First-principles data

[PBEsol] SnCuBa in C2/m, #12: unit cell dimension a = 13.06 Å, b lattice parameter = 4.373 Å, c-axis length = 6.067 Å, density ρ = 6.242 g/cm3, average distance from each atom to its closest neighbor = 2.756 Å, angle between the a and c axes of the conventional cell = 101.0 °
[PBEsol] BiAlCa2O6 in P2_1/c, #14, (010) slab, 5.6 Å film: surface energy γ = 1.12 J/m²
[r2SCAN+SOC] Ta6Cr5Mn in Immm, (001) surface, 6.5 Å film: surface energy γ = 2.70 J/m²
[rVV10] Sc2TeSe in P-6m2, #187, C_i⁰ defect, 48-atom cell: N(E) within ~0.4 eV of EF = 0.710 states/eV per atom
[PBEsol] Na3BrI2 in Immm, #71, V_Na⁰ defect (site 2 of 2), 30-atom cell, from the pure elements: E_form = 3.71 eV
[r2SCAN+D3(BJ)-ATM] Cu2HgSiS4 in Pmn21, Zr substituting for Hg, 1 in 4 (remark: doubtful: it includes the strain energy of another functional's geometry): ΔE_sub = -1.66 eV
[PET-OMat-S (machine-learned potential)] FeNbTi2 in Cmmm, #65: bulk modulus K = 151 GPa
[LDA] LaPo (lanthanum polonide) in Fm-3m, #225: N(E) within ~0.4 eV of EF = 0.848 states/eV per atom